formula & case & functional & remark & energy of the solute at its most stable segregation site minus that on a substitutional site in bulk TiSi$_2$ [eV] \\
\hline
Mo substitution for Ti at the (113) TB of C54 TiSi$_2$ & 1 solute atom per 0.72 nm², axes chosen with a < b < c & r2SCAN & not checked against measurements & -0.04 \\